DD-PBE0 on HSE06 geometries predicts that the complex formed by the F interstitial and the H interstitial in monoclinic hafnium(IV) oxide (charge +1, spin 1/2, about C1 symmetry, nucleus: Hf with 7 O at 2.04 to 2.24 Å, 4.25 Å from the atom with the most spin) (remark: the isotropic part lacks core polarization) has an isotropic component of the ¹⁷⁷Hf hyperfine tensor of 11.2 MHz and a ¹⁷⁷Hf dipolar HFC A_dip (A∥ = A_iso + 2A_dip) of 2.69 MHz.